Computed values

Task: estimate the r²SCAN result for trigonal CaHgZnS3 (P3m1).
Answer: D_calc 4.393 g/cm3, mean nearest-neighbour distance 2.473 Å, unit-cell edge length a 4.130 Å, lattice constant c 10.29 Å and average Ca-site bond length (4 nearest neighbors) 2.662 Å

Task: estimate the r²SCAN result for orthorhombic Al5P2As2Sb (Imm2).
Answer: D_calc 3.373 g/cm3, mean nearest-neighbour distance 2.426 Å, unit-cell edge length a 4.027 Å, unit cell dimension b 20.19 Å, lattice constant c 5.673 Å and average Al-site bond length (4 nearest neighbors) 2.468 Å

Q: What does HSE06 give for cubic AuNbF6 (Fm-3m)?
A: The D_calc is 3.848 g/cm3, the mean nearest-neighbour distance is 1.977 Å, the unit-cell edge length a is 8.867 Å and the average Au-site bond length (6 nearest neighbors) is 2.537 Å.

Task: estimate the r²SCAN result for cubic In4Co4BiSb3 (P-43m).
Answer: D_calc 8.879 g/cm3, mean nearest-neighbour distance 2.658 Å, unit-cell edge length a 6.192 Å and average Co-site bond length (8 nearest neighbors) 2.682 Å

Q: What does r²SCAN give for tetragonal HgBe4S5 (I-4m2)?
A: The D_calc is 4.034 g/cm3, the mean nearest-neighbour distance is 2.162 Å, the unit-cell edge length a is 3.532 Å, the lattice constant c is 26.19 Å and the average Be-site bond length (4 nearest neighbors) is 2.126 Å.

Task: estimate the r²SCAN result for cubic CuAuSn (F-43m).
Answer: D_calc 11.04 g/cm3, mean nearest-neighbour distance 2.646 Å, unit-cell edge length a 6.110 Å and average Au-site bond length (4 nearest neighbors) 2.646 Å

Q: What does HSE06 give for ZnO (P3m1)?
A: The D_calc is 5.662 g/cm3, the mean nearest-neighbour distance is 1.978 Å, the unit-cell edge length a is 3.235 Å, the lattice constant c is 26.34 Å and the average O-site bond length (4 nearest neighbors) is 1.979 Å.
In the lab, ZnO (phase not stated) shows a density of 5.68 g/cm³ (single crystal, hexagonal, class 6mm).

Task: estimate the r²SCAN result for tetragonal Mn2CoIn (P4mm).
Answer: D_calc 7.810 g/cm3, mean nearest-neighbour distance 2.616 Å, unit-cell edge length a 3.134 Å, lattice constant c 6.138 Å and average In-site bond length (14 nearest neighbors) 2.939 Å